Si, substitutional B atom next to a substitutional Au atom, 0 charge state, S = 1, near-C1 symmetry by PBEsol on HSE06 geometries (remark: the ground state is unsure) => net spin magnetization summed over all Au sites 0.26 electrons, net spin magnetization summed over all B sites 0.24 electrons, net spin magnetization summed over all Si sites 1.49 electrons
ZnO, Au on the Zn site, charge state +2, total spin 1/2, point group approx. Cs by DFT-HSE06 => net spin magnetization summed over all Au sites 0.21 electrons, net spin magnetization summed over all O sites 0.77 electrons, net spin magnetization summed over all Zn sites 0.02 electrons
β-Si₃N₄, Au in an interstitial position, charge state -2, total spin 1/2, point group approx. Cs by PBEsol on HSE06 geometries (remark: this charge is never the stable one) => net spin magnetization summed over all Au sites 0.09 electrons, net spin magnetization summed over all N sites 0.38 electrons, net spin magnetization summed over all Si sites 0.53 electrons
alpha-quartz SiO2 (P3221), Au on Si's site, charge +1, spin 1, about C1 symmetry by DFT-HSE06 => net spin magnetization summed over all Au sites 0.39 electrons, net spin magnetization summed over all O sites 1.63 electrons, net spin magnetization summed over all Si sites -0.02 electrons
monoclinic HfO₂ (P2₁/c), Au in an interstitial position, spin-1/2 center with charge 0 and roughly C1 symmetry by DFT-HSE06 (remark: this charge is never the stable one) => net spin magnetization summed over all Au sites 0.29 electrons, net spin magnetization summed over all Hf sites 0.17 electrons, net spin magnetization summed over all O sites 0.54 electrons